the MgScCu2(10-10) surface (space group #194) (thickness t = 3.8 Å) was studied in HSE, where its workfunction equals 3.28 eV.

MnW3B8 (space group #6) was studied in GGA-PBEsol, where its net magnetization equals 0.06 μB per atom.

Ga4As2PBi (space group #111) was studied in PET-OMat-S+D3(BJ) (machine-learned potential), where its incompressibility equals 60 GPa.

Ti4CrCN4 (space group #12) was studied in BEEF-vdW (remark: not the ground state), where its D(E) averaged from about 0.4 eV below to about 0.4 eV above EF equals 0.439 states/eV per atom, its electron spin polarization in an energy window around EF equals 7.16 % and its maximum local spin moment equals 2.138 μB.

The point defect B_{Al} in Zr5AlSn3 (space group #193) (on 1 of 4 sublattice sites) was studied in r2SCAN+SOC, where its ΔE_sub equals -0.34 eV.

The (010) surface of PtNi2Cu3 (space group Cm) (5.2 Å film) was studied in GGA-PBEsol, where its net magnetization equals 0.19 μB per atom.

A 2D sheet of CeH2P2O6 (space group #164) (thickness of 3 layers) was studied in HSE06+D3 (remark: doubtful: the cell may not be fully relaxed), where its calculated VBM–CBM gap equals 3.42 eV.

the CaSiN2(110) surface (space group #122) (thickness t = 9.2 Å) was studied in MS1, where its IP equals 4.39 eV.